First-principles data

Calculations on a native Si interstitial (Si$_\text{i}$) in 3C-silicon carbide (3C structure, net charge +2, tetrahedral (T$_{d}$) configuration) with PBEsol at r2SCAN's lattice (remark: the ground state's spin is unsure; another spin is lower in r2SCAN) yield a ⟨d(Si–C)⟩ over 4 C neighbors of the defect Si of 1.836 Å.